Task: estimate the DFT-r2SCAN result for Ca$_{2}$ScO$_{3}$ in Immm.
Answer: 300 K resistivity of 8-nm-wide square nanowires from r2SCAN, corrected for spin-orbit interaction where applicable 38.5 micro-ohm cm, electron Drude lifetime τ$_{D}$ at T = 300 K from r2SCAN, with spin–orbit correction if any 11.5 fs, Ziman resistivity ρ$_{e}$-ph at T = 77 K (r²SCAN plus SOC correction, if any) 1.28 micro-ohm cm, bare plasma frequency from the r2SCAN functional, after any correction for spin-orbit effects 4.23 eV, (1/ρ)(dρ/dT) of the phonon-limited resistivity at 300 K in r2SCAN with any SOC correction 0.442 % per K and resistivity along the most resistive direction divided by that along the least resistive (r²SCAN, any spin-orbit correction included) 1.17

Task: estimate the DFT-r2SCAN result for Ti4CN3 in Pm-3m (spin-orbit: if heavy).
Answer: 300 K resistivity of 8-nm-wide square nanowires from r2SCAN, corrected for spin-orbit interaction where applicable 23.5 micro-ohm cm

Task: estimate the DFT-r2SCAN result for Ti$_{3}$GeN$_{2}$ in P6$_{3}$/mmc.
Answer: 300 K resistivity of 8-nm-wide square nanowires from r2SCAN, corrected for spin-orbit interaction where applicable 55.1 micro-ohm cm, Drude transport lifetime τ$_{tr}$ at T = 300 K 8.79 fs, Ziman resistivity ρ$_{e}$-ph at T = 77 K (r²SCAN plus SOC correction, if any) 3.46 micro-ohm cm, r2SCAN plasma frequency 3.62 eV, (1/ρ)(dρ/dT) of the phonon-limited resistivity at 300 K in r2SCAN with any SOC correction 0.437 % per K and resistivity along the most resistive direction divided by that along the least resistive (r²SCAN, any spin-orbit correction included) 1.18

Q: What does DFT-r2SCAN give for Zr$_{4}$Zn$_{2}$O in C2/m?
A: The 300 K resistivity of 8-nm-wide square nanowires from r2SCAN, corrected for spin-orbit interaction where applicable is 54.6 micro-ohm cm, the electron Drude lifetime τ$_{D}$ at T = 300 K from r2SCAN, with spin–orbit correction if any is 4.4 fs, the Ziman resistivity ρ$_{e}$-ph at T = 77 K (r²SCAN plus SOC correction, if any) is 14.38 micro-ohm cm, the bare plasma frequency from the r2SCAN functional, after any correction for spin-orbit effects is 3.64 eV, the (1/ρ)(dρ/dT) of the phonon-limited resistivity at 300 K in r2SCAN with any SOC correction is 0.360 % per K and the resistivity along the most resistive direction divided by that along the least resistive (r²SCAN, any spin-orbit correction included) is 3.26.

Q: What does DFT-r2SCAN give for TmNi₆Si₄ in P-6m2, No. 187?
A: The 300 K resistivity of 8-nm-wide square nanowires from r2SCAN, corrected for spin-orbit interaction where applicable is 26.3 micro-ohm cm, the electron Drude lifetime τ$_{D}$ at T = 300 K from r2SCAN, with spin–orbit correction if any is 16.2 fs, the Ziman resistivity ρ$_{e}$-ph at T = 77 K (r²SCAN plus SOC correction, if any) is 3.01 micro-ohm cm, the bare plasma frequency from the r2SCAN functional, after any correction for spin-orbit effects is 3.47 eV, the (1/ρ)(dρ/dT) of the phonon-limited resistivity at 300 K in r2SCAN with any SOC correction is 0.389 % per K and the resistivity along the most resistive direction divided by that along the least resistive (r²SCAN, any spin-orbit correction included) is 1.76.

Q: What does DFT-r2SCAN give for Sr2LaO3 in Immm?
A: The 300 K resistivity of 8-nm-wide square nanowires from r2SCAN, corrected for spin-orbit interaction where applicable is 48.7 micro-ohm cm, the electron Drude lifetime τ$_{D}$ at T = 300 K from r2SCAN, with spin–orbit correction if any is 8.7 fs, the Ziman resistivity ρ$_{e}$-ph at T = 77 K (r²SCAN plus SOC correction, if any) is 3.57 micro-ohm cm, the bare plasma frequency from the r2SCAN functional, after any correction for spin-orbit effects is 4.22 eV, the (1/ρ)(dρ/dT) of the phonon-limited resistivity at 300 K in r2SCAN with any SOC correction is 0.389 % per K and the resistivity along the most resistive direction divided by that along the least resistive (r²SCAN, any spin-orbit correction included) is 1.12.

Task: estimate the DFT-r2SCAN result for CaZnSi in P6$_{3}$/mmc.
Answer: 300 K resistivity of 8-nm-wide square nanowires from r2SCAN, corrected for spin-orbit interaction where applicable 174.9 micro-ohm cm, electron Drude lifetime τ$_{D}$ at T = 300 K from r2SCAN, with spin–orbit correction if any 27.0 fs, Ziman resistivity ρ$_{e}$-ph at T = 77 K (r²SCAN plus SOC correction, if any) 10.59 micro-ohm cm, bare plasma frequency from the r2SCAN functional, after any correction for spin-orbit effects 1.50 eV, (1/ρ)(dρ/dT) of the phonon-limited resistivity at 300 K in r2SCAN with any SOC correction 0.374 % per K and resistivity along the most resistive direction divided by that along the least resistive (r²SCAN, any spin-orbit correction included) 1.85

Q: What does DFT-r2SCAN give for MgGa$_{2}$ in Pbam?
A: The 300 K resistivity of 8-nm-wide square nanowires from r2SCAN, corrected for spin-orbit interaction where applicable is 24.9 micro-ohm cm, the electron Drude lifetime τ$_{D}$ at T = 300 K from r2SCAN, with spin–orbit correction if any is 8.5 fs, the Ziman resistivity ρ$_{e}$-ph at T = 77 K (r²SCAN plus SOC correction, if any) is 4.63 micro-ohm cm, the bare plasma frequency from the r2SCAN functional, after any correction for spin-orbit effects is 4.79 eV, the (1/ρ)(dρ/dT) of the phonon-limited resistivity at 300 K in r2SCAN with any SOC correction is 0.353 % per K and the maximum-to-minimum directional resistivity ratio is 3.70.

Task: estimate the DFT-r2SCAN result for ZnTi5N6 in C2/m.
Answer: 300 K resistivity of 8-nm-wide square nanowires from r2SCAN, corrected for spin-orbit interaction where applicable 43.7 micro-ohm cm, electron Drude lifetime τ$_{D}$ at T = 300 K from r2SCAN, with spin–orbit correction if any 5.5 fs, Ziman resistivity ρ$_{e}$-ph at T = 77 K (r²SCAN plus SOC correction, if any) 3.20 micro-ohm cm, bare plasma frequency from the r2SCAN functional, after any correction for spin-orbit effects 4.88 eV, (1/ρ)(dρ/dT) of the phonon-limited resistivity at 300 K in r2SCAN with any SOC correction 0.436 % per K and maximum-to-minimum directional resistivity ratio 2.15

Task: estimate the DFT-r2SCAN result for Pd$_{3}$Se$_{2}$ in R32.
Answer: 300 K resistivity of 8-nm-wide square nanowires from r2SCAN, corrected for spin-orbit interaction where applicable 45.0 micro-ohm cm, Drude transport lifetime τ$_{tr}$ at T = 300 K 16.16 fs, Ziman resistivity ρ$_{e}$-ph at T = 77 K (r²SCAN plus SOC correction, if any) 4.34 micro-ohm cm, r2SCAN plasma frequency 3.42 eV, (1/ρ)(dρ/dT) of the phonon-limited resistivity at 300 K in r2SCAN with any SOC correction 0.357 % per K and resistivity along the most resistive direction divided by that along the least resistive (r²SCAN, any spin-orbit correction included) 1.02

Q: What does DFT-r2SCAN give for Sc$_{10}$Ge$_{3}$As$_{3}$ in P$\bar{6}$2m?
A: The 300 K resistivity of 8-nm-wide square nanowires from r2SCAN, corrected for spin-orbit interaction where applicable is 112.2 micro-ohm cm, the electron Drude lifetime τ$_{D}$ at T = 300 K from r2SCAN, with spin–orbit correction if any is 14.7 fs, the Ziman resistivity ρ$_{e}$-ph at T = 77 K (r²SCAN plus SOC correction, if any) is 10.98 micro-ohm cm, the r2SCAN plasma frequency is 2.02 eV, the (1/ρ)(dρ/dT) of the phonon-limited resistivity at 300 K in r2SCAN with any SOC correction is 0.372 % per K and the resistivity along the most resistive direction divided by that along the least resistive (r²SCAN, any spin-orbit correction included) is 1.08.

Task: estimate the DFT-r2SCAN result for Nb$_{2}$Zn$_{3}$Al in P6$_{3}$/mmc (spin-orbit: if heavy).
Answer: 300 K resistivity of 8-nm-wide square nanowires from r2SCAN, corrected for spin-orbit interaction where applicable 24.5 micro-ohm cm